Crystal & Space group & System & Functional & Remark & Result \\
\hline
AlSn & P$\bar{6}$m2 & uniaxial [0001] strain of -4.5%, laterally clamped & GGA-PBE & - & average distance from each atom to its closest neighbor 2.904 Å; d$_{min}$(Al–first shell) 2.904 Å; d$_{max}$ from Al to its first coordination shell 3.074 Å \\
GaAlCO & P3m1 & +3.6% uniaxial strain along [0001] & DFT-LDA & - & average DOS within approximately ±0.2 eV of the Fermi level 0.092 states/eV per atom \\
In$_{2}$GaAl$_{3}$N$_{6}$ & Cm & - & GGA-PBEsol & doubtful & m$_{h}$* (harmonic average over directions) 0.573 m₀ \\
zirconium orthogermanate & Pmn2$_{1}$ & - & GGA-PBE & - & heat of formation -2.45 eV atom⁻¹ \\